Calculated properties

1. rhombohedral Zr4C2NH (space group R-3m): r2SCAN+rVV10, from the optical spectrum plasma frequency of the conduction electrons 3.01 eV
2. cubic ScTiN2 (space group Fd-3m): r2SCAN, from the optical spectrum plasma frequency of the conduction electrons 5.04 eV
3. Cr3Si-type Ti3Hg: r2SCAN, from the optical spectrum plasma frequency of the conduction electrons 2.52 eV
4. tetragonal Li7Lu2Ir3 (space group P4/mmm), wavelength: 633, thickness: 10: PBEsol, from the optical spectrum plasma frequency of the conduction electrons 4.71 eV
5. NiAs-type VP: r2SCAN, from the optical spectrum plasma frequency of the conduction electrons 2.54 eV
6. tetragonal ThNiSi (space group I4_1md): r2SCAN, from the optical spectrum plasma frequency of the conduction electrons 2.98 eV
7. orthorhombic CaRhO3 (space group Cmcm), wavelength: 633, thickness: 10: PBEsol, from the optical spectrum plasma frequency of the conduction electrons 1.40 eV
8. tetragonal Ir3Pd3Pt4H2 (space group P-4m2), wavelength: 633, thickness: 10: PBEsol, from the optical spectrum plasma frequency of the conduction electrons 6.00 eV
9. K3F2 (space group P-3m1): r2SCAN+rVV10, from the optical spectrum plasma frequency of the conduction electrons 2.48 eV
10. hexagonal HfN6 (space group P6_3/m): r2SCAN, from the optical spectrum plasma frequency of the conduction electrons 2.07 eV
11. NaBaCu2As2 (space group P-3m1): r2SCAN+rVV10, from the optical spectrum plasma frequency of the conduction electrons 3.63 eV
12. tetragonal Ta8Nb (space group I4/mmm): r2SCAN, from the optical spectrum plasma frequency of the conduction electrons 8.09 eV
13. tetragonal Y2Cu2Cd (space group P4/mbm): r2SCAN, from the optical spectrum plasma frequency of the conduction electrons 4.39 eV
14. orthorhombic Li3Au3GeBi2 (space group Imm2): r2SCAN, from the optical spectrum plasma frequency of the conduction electrons 4.76 eV
15. tetragonal BaCd2Sn2 (space group I4/mmm), wavelength: 508, thickness: 10: r2SCAN, from the optical spectrum plasma frequency of the conduction electrons 5.44 eV
16. orthorhombic SrHg6Te (space group Cmcm), wavelength: 633, thickness: 10: r2SCAN+rVV10, from the optical spectrum plasma frequency of the conduction electrons 3.25 eV